Calculated properties

crystal; system; functional; remark; result
HfO₂/GaAs(110) stack; "Hf atom (bonded to 6 O at 1.99 to 2.36 Å; 2.2 Å into the amorphous HfO2 from the interface) in a stack"; DFT-HSE06; one small model of the interface; hafnium partial atomic charge (IAO scheme, ground state) 1.60 e
SiH₄ on α-cristobalite SiO₂ (101) with 4.9 CH₃ groups bonded to Si per square nanometre; adsorbed as the whole molecule, 0.61 per square nanometre; RPBE-D3//r2SCAN+rVV10; not checked against measurements; adsorption energy (negative if bound) -0.19 eV
WSe₂ (2H, freestanding monolayer, 2% biaxial compression) with Se in place of one W atom; -; r2SCAN+rVV10; "an unsure charge correction; such values missed their lab check"; "transition level ε(-1/-2) measured from the VBM 2.17 eV; transition level ε(-1/-2) measured down from the CBM -0.40 eV; ε(-1/-2) − E_vac -3.10 eV"
interstitial C at the asymmetric 86° grain boundary (8 -9 1 5)/(4 -3 -1 -15) in hcp Ru; site ranked 2 of 84 from the most stable by a learned potential, 0.97 solute atoms per nm²; r2SCAN + Landauer transport; this method missed its lab check on pure metals' clean boundaries; "change in specific resistance relative to the clean grain boundary -0.002 fΩ m²; area-specific resistance 0.812 fΩ m²; 1 − T̄ for electrons incident from the (8 9̄ 1 5) grain (T̄ = mean transmission probability) 54.2 %; 1 − T̄ for electrons incident from the (4 3̄ 1̄ 1̄5) grain (T̄ = mean transmission probability) 60.1 %; conductance per area from the Landauer formula 0.7033 ×10¹⁵ S/m²"